DFT results

MnFe2TcO6 [R32] by r2SCAN+U → crystal density 5.61 g/cm^3, energy above the convex hull of competing phases 47 meV atom⁻¹